Computed values

* Zr2SrBaO6 (P4/mmm), ε_biax = -1.5% in the (001) plane: DFT (LDA) strain energy E_s 8.470 meV atom⁻¹, direction-averaged in-plane stress σ_ip (positive for tension) -6.536 GPa
* Ge5Si3 (Cm), +3% biaxial strain in the (001) plane, other dimensions held: DFT (LDA) strain energy E_s 21.94 meV atom⁻¹, direction-averaged in-plane stress σ_ip (positive for tension) 5.136 GPa
* NiPt (P2), +1.6% uniaxial strain along [001], other dimensions held: MEAM (force field) strain energy E_s 3.526 meV atom⁻¹, uniaxial tensile stress (negative in compression) 5.250 GPa
* SnGe (Pmma), -0.8% uniaxial deformation along [100]: PET-OMAD-S (machine-learned potential) strain energy E_s 0.338 meV atom⁻¹, uniaxial tensile stress (negative in compression) -0.465 GPa